{"formula": "monolayer Ga2Se3 in the α-In2Se3 structure", "case": "at -1% biaxial strain, uniform polarization reversal at fixed lattice, starting with the fourfold metal below and sixfold above, s is the path length over all atoms", "xc": "r2SCAN+rVV10", "remark": "not checked against measurements", "energy relative to the start at s = 2.23 Å [meV per 5-atom cell]": 53.3}